Calculated properties

1. Pd2CuIn [No. 123]: MGGAC N(E) within ~0.2 eV of E_F 0.218 states/eV per atom
2. CoCu3Ni4 [No. 123]: SCAN+rVV10 N(E) within ~0.2 eV of E_F 0.778 states/eV per atom, spin polarization ratio near the Fermi energy -53.76 %, maximum site-projected spin moment 2.030 μB
3. Sr2Zn2InGa5 [C2]: DFT-r2SCAN N(E) within ~0.2 eV of E_F 0.327 states/eV per atom
4. TiNi3SiGe [No. 187], pressure: 6 GPa: DFT-PBEsol N(E) within ~0.2 eV of E_F 0.694 states/eV per atom
5. Ba2Pd6GaAs [R-3m], -1.5% uniaxial strain along [0001], other dimensions held: OFR2 (remark: doubtful: the average over energy may be far from the value at the Fermi level itself, and can even change the other way) N(E) within ~0.2 eV of E_F 0.311 states/eV per atom
6. A15 Ti3Ir [Pm-3n], +2% uniaxial strain along [001], other dimensions held: HSEsol N(E) within ~0.2 eV of E_F 0.787 states/eV per atom, strain-induced change in total energy 2.929 meV/atom, axial stress under uniaxial loading (tensile positive) 3.268 GPa
7. Sr2PtCoSi2 [No. 115]: DFT-r2SCAN N(E) within ~0.2 eV of E_F 0.447 states/eV per atom
8. Zr4O2SbS [No. 187]: WC N(E) within ~0.2 eV of E_F 0.515 states/eV per atom
9. CsCl-type PdIn: optB86b-vdW N(E) within ~0.2 eV of E_F 0.375 states/eV per atom, Fermi velocity averaged over the Fermi surface 9.399 10⁵ m/s
10. IrPdGe2Si2 [R-3m]: DFT (LDA) N(E) within ~0.2 eV of E_F 0.256 states/eV per atom
11. LaV2Si2C [No. 123], shear strain of +2.4% between the [100] and [001] directions: DFT (LDA) N(E) within ~0.2 eV of E_F 0.624 states/eV per atom
12. Ti2SnSe6 [No. 162], pressure: 2 GPa: DFT (LDA) N(E) within ~0.2 eV of E_F 0.376 states/eV per atom
13. TiPd2Cu4 [C2/m]: DFT-r2SCAN N(E) within ~0.2 eV of E_F 0.389 states/eV per atom
14. NiSe2 [R-3m]: r2SCAN+D3(BJ) N(E) within ~0.2 eV of E_F 0.512 states/eV per atom, Fermi velocity averaged over the Fermi surface 3.876 10⁵ m/s
15. AlLiF6 [No. 148], lattice parameters set to AlAgF6 values: DFT-PBEsol (remark: doubtful: a missing or small moment may come from starting with too little spin, or none) N(E) within ~0.2 eV of E_F 1.195 states/eV per atom
16. Ba5Mg [No. 189]: DFT (LDA) N(E) within ~0.2 eV of E_F 1.477 states/eV per atom
17. Zr2Ta3NbN2 [No. 99], (001) biaxial strain, ε = +1.6%: r2SCAN+SOC N(E) within ~0.2 eV of E_F 0.611 states/eV per atom, strain-induced change in total energy 7.416 meV/atom, average in-plane stress (σ_xx + σ_yy)/2 (tensile > 0) 4.690 GPa
18. Ru2Ta2C3 [No. 12], lattice parameters set to Cr2Ta2C3 values: BLYP N(E) within ~0.2 eV of E_F 0.502 states/eV per atom
19. Hf2Zr3N4 [No. 164]: DFT (LDA) (remark: doubtful) N(E) within ~0.2 eV of E_F 0.455 states/eV per atom
20. Pt6GaGe [I-42m], +1.6% biaxial strain in the (001) plane, other dimensions held: DFT-r2SCAN N(E) within ~0.2 eV of E_F 0.541 states/eV per atom, strain-induced change in total energy 10.80 meV/atom, average in-plane stress (σ_xx + σ_yy)/2 (tensile > 0) 6.791 GPa
21. RuNi3Ge2Si2 [Amm2], +2% uniaxial strain along [010], other dimensions held: DFT-PBEsol N(E) within ~0.2 eV of E_F 0.201 states/eV per atom, strain-induced change in total energy 3.219 meV/atom, axial stress under uniaxial loading (tensile positive) 4.361 GPa
22. V2GaB [No. 194], lattice parameters set to V2GaC values: DFT-r2SCAN N(E) within ~0.2 eV of E_F 0.311 states/eV per atom, shear modulus (VRH average) 126.8 GPa, Hill-averaged Young's modulus 315.9 GPa, elastic modulus C11 344.9 GPa, elastic modulus C12 130.8 GPa, elastic modulus C13 140.7 GPa
23. V2MoAl [No. 131]: DFT-r2SCAN N(E) within ~0.2 eV of E_F 1.378 states/eV per atom
24. K2TiN2 [No. 164], (0001) biaxial strain, ε = +1.2%: DFT-HSE06 N(E) within ~0.2 eV of E_F 0.359 states/eV per atom, strain-induced change in total energy 3.121 meV/atom, average in-plane stress (σ_xx + σ_yy)/2 (tensile > 0) 2.251 GPa
25. Ge3Si2C [No. 8]: DFT-r2SCAN N(E) within ~0.2 eV of E_F 0.060 states/eV per atom
26. TaMoSi2C4 [No. 156], pressure: 2 GPa: DFT-HSE06 N(E) within ~0.2 eV of E_F 0.284 states/eV per atom
27. Lu5BiTe4 [Immm], on the lattice of Lu5BiSe4: DFT-r2SCAN (remark: doubtful) N(E) within ~0.2 eV of E_F 0.372 states/eV per atom
28. TiMo2TaSi4 [No. 25], (100) biaxial strain, ε = -2.4%: DFT (LDA) (remark: doubtful) N(E) within ~0.2 eV of E_F 0.476 states/eV per atom
29. Ti2AlC MAX phase, +2% uniaxial strain parallel to [0001]: MS-PBEl N(E) within ~0.2 eV of E_F 0.347 states/eV per atom
30. zinc germanium diarsenide [No. 115]: DFT-r2SCAN N(E) within ~0.2 eV of E_F 0.036 states/eV per atom
31. Ni4Cu3 [No. 139], (001) biaxial strain, ε = -0.75%: DFT-PBEsol N(E) within ~0.2 eV of E_F 1.187 states/eV per atom, spin polarization ratio near the Fermi energy -64.26 %, maximum site-projected spin moment 0.470 μB, strain-induced change in total energy 0.829 meV/atom, average in-plane stress (σ_xx + σ_yy)/2 (tensile > 0) -1.717 GPa
32. Hf6PtAl2 [No. 189], +0.8% uniaxial strain parallel to [1-100]: MVS N(E) within ~0.2 eV of E_F 0.601 states/eV per atom